DFT results

Task: estimate the r²SCAN result for Ti on Ga's site next to interstitial O in β-Ga2O3 (space group C2/m) (charge -1, on the Ga site with 6 O at 1.94 to 2.07 Å, atom: Ga with 5 O at 1.89 to 1.93 Å, 1.9 Å from the defect).
Answer: ground-state q_Bader(Ga) 1.95 e and Δq_Bader(Ga) relative to the pristine bulk 0.04 e

Q: What does r²SCAN on r²SCAN+rVV10 geometries give for a surface Ga atom (bonded to 3 N, and to C of the adsorbate; 0.1 Å above the adsorbate-free surface's top heavy atom; one of 2 alike) beside reacted GaMe3 (split into CH3Ga (on Ga and N) and 2 × CH3 (on Ga)) on bare GaN(10-10) (coverage 1.01 per nm²) (remark: other products may be lower)?
A: The ground-state partial charge on Ga from Bader analysis is 1.50 e and the Bader charge of Ga with the core hole (hole charge included) is 1.79 e.